Simulation summary

When the [1-10]-oriented step edge on the (110) face of W [#229] (no reconstruction, monolayer-high) is calculated with RPBE on rescaled PBEsol geometries (remark: the same calculation in r2SCAN+rVV10 missed its lab check), the ratio of step energies (this one's per length to that of the step along [1-11]) is 1.15 and the step formation energy per length (extrapolated to an isolated step from terraces 4.7 to 14.2 Å wide) is 205.0 meV/Å.